{"formula": "transition state for aqueous cleavage of the Cd-Se bond in the Cd(OH)(H2O)2-SeH cluster model of CdSe by OH⁻", "case": "3 further explicit waters, etchant at 1 mol/L, hydrolysis; at this point: Cd-Se breaks", "xc": "ωB97M-V/SMD//B3LYP-D4", "central Cd atomic charge (IAO) [e]": 1.53, "IAO-derived partial atomic charge on the Se being displaced [e]": -0.89}